Calculated properties

Calculations on Ba5Mg19Si12 in P-62m with r²SCAN yield a density of states at the Fermi level of 0.033 per eV per atom. Calculations on MgAg8 in I4/mmm with r²SCAN yield a density of states at the Fermi level of 0.29 per eV per atom. Calculations on La2Ni4InGe3 in P-4m2 with r²SCAN yield a density of states at the Fermi level of 0.68 per eV per atom. Calculations on Tl4Pu3ZrS8 in R-3m with r2SCAN+rVV10 yield a density of states at the Fermi level of 0.47 per eV per atom. With r²SCAN, we obtain for Lu2Ni12As7 in P-6 a density of states at the Fermi level of 0.52 per eV per atom. Calculations on Ag2RhF6 in P4_2/mnm with r²SCAN yield a density of states at the Fermi level of 0.66 per eV per atom. With r²SCAN, we obtain for ZrTa2NbB4 in Pmm2 a density of states at the Fermi level of 0.23 per eV per atom. Calculations on ScIrAl2 in Cmcm with r²SCAN yield a density of states at the Fermi level of 0.56 per eV per atom. Calculations on LaPdSn3 in I4mm with r²SCAN yield a density of states at the Fermi level of 0.25 per eV per atom. With r²SCAN, we obtain for CoPdPt2 in R-3m a density of states at the Fermi level of 0.82 per eV per atom. Calculations on Cu9Au2Ge in P4/mmm with r²SCAN yield a density of states at the Fermi level of 0.30 per eV per atom. With r²SCAN, we obtain for Mn4Pt15Sn in P4/mmm a density of states at the Fermi level of 0.69 per eV per atom. With r²SCAN, we obtain for Sc2ZrCuO in P4/mmm a density of states at the Fermi level of 0.46 per eV per atom. With r²SCAN, we obtain for Nd2RhSi3 in P6/mmm a density of states at the Fermi level of 0.39 per eV per atom. Calculations on YRhB4 in Pbam with r²SCAN yield a density of states at the Fermi level of 0.22 per eV per atom. Calculations on V4Cr2C3S3 in C2/c with r²SCAN yield a density of states at the Fermi level of 0.15 per eV per atom.